Simulation summary

## MgPbSSe [No. 12]
DFT-LDA results
formation energy: -0.92 eV/atom

## AlGaHgS2SeTe [No. 1]
r2SCAN+D3(BJ) results
electron effective mass: 0.19 m₀

## CdMgSc8Zr2 [No. 139], (110) in-plane biaxial strain of +0.8%
PET-OMat-S (machine-learned potential) results
lowest q = 0 optical phonon frequency ν_opt (minus sign if imaginary): 65.54 cm^-1

## Be4S3Te [No. 6]
MACE-MPA-0+D3(BJ) (machine-learned potential) results
bulk modulus: 33 GPa

## Al5TaTi2 [No. 47]
r2SCAN meta-GGA results
elastic Debye temperature θD: 538.6 K

## cuprite cuprous oxide, +2.25% axial strain in the [111] direction
HSE12s results
calculated Eg^dir: 2.251 eV
measured: unstrained Cu2O (cuprite, Pn-3m): band gap = 2.17 eV

## TiAl7 [Fm-3m]
HSE06 hybrid DFT results
calculated band gap: 0.00 eV

## NbTa4 [No. 139]
SevenNet-0 (machine-learned potential) results
Hill shear modulus: 10.67 GPa
VRH Young's modulus: 31.42 GPa
second-order elastic constant C11: 224.9 GPa
second-order elastic constant C12: 178.1 GPa
second-order elastic constant C13: 178.3 GPa
second-order elastic constant C33: 226.1 GPa

## RuCu3 [Pmmm]
DFT (PBEsol) results
resistivity ρ at 300 K: 12.3 uOhm cm

## Ga2S3Sb2Se2Te [No. 1]
DFT (PBEsol) results
electron effective mass: 0.30 m₀

## ClLi4N [No. 166], (0001) biaxial strain, ε∥ = +1%, ε⊥ = 0
rev-vdW-DF2 results
calculated band gap: 1.76 eV

## Br6Cu2W [No. 148]
rVV10+SOC results
remark: doubtful: a missing or small moment may come from starting with too little spin, or none
total magnetic moment per atom: 0.00 Bohr magnetons per atom

## Al3In2P2Sb3 [No. 160], lattice fixed to that of In2Al3As2Sb3
DFT (PBEsol) results
remark: without LO-TO splitting
top zone-centre optical mode: 397 cm^-1

## B2NP [No. 115], (110) in-plane biaxial strain of -3%
r2SCAN meta-GGA results
out-of-plane strain ε⊥ for the (110) orientation: 1.286 %

## Cu2Ni [No. 139], lattice fixed to that of PdCu2
r2SCAN meta-GGA results
N(E) within ~0.2 eV of EF: 0.541 states/eV per atom
average band velocity magnitude at EF: 4.510 10⁵ m/s
orientationally averaged unscreened plasma frequency: 5.215 eV
ħω_p,ab: 5.051 eV
c-axis Drude plasma frequency: 5.530 eV
direction-averaged resistivity scaling figure of merit (ρ0λ): 9.962 10⁻¹⁶ Ω m²

## Sc2InAl3N6 [P-3m1]
GAM results
remark: without LO-TO splitting
top zone-centre optical mode: 688 cm^-1

## Se2Sr3Te [No. 164]
DFT (PBEsol) results
electron effective mass: 0.36 m₀

## Br2HLu [No. 194]
vdW-DF-C09 results
remark: without LO-TO splitting
top zone-centre optical mode: 1214 cm^-1

## MoN2Ti [No. 149]
DFT (PBEsol) results
resistivity ρ at 300 K: 44.4 uOhm cm

## Hg2Mg2NiRh [No. 5]
DFT (PBEsol) results
N(E) within ~0.4 eV of EF: 0.437 states/eV per atom
highest Γ-point phonon frequency of the simulation cell: 321.2 cm^-1
ΔE_mix vs. I422 Mg4RhNi and I422 Hg4RhNi: -72.00 meV atom⁻¹

## lithium indium telluride [No. 164], -1.5% axial strain in the [11-20] direction
HSE06 hybrid DFT results
volume per atom: 26.7 Å³/atom

## Ga2In2S5Te [No. 8]
PET-OMAD-S+D3(BJ) (machine-learned potential) results
bulk modulus: 44 GPa

## Al2CuNiRu2Ti2 [No. 115]
optB86b-vdW results
volume per atom: 13.5 Å³/atom

## platinum(II) sulfide [No. 131], -1.5% axial strain in the [100] direction
CHGNet 0.3.0 (machine-learned potential) results
lowest q = 0 optical phonon frequency ν_opt (minus sign if imaginary): -139.3 cm^-1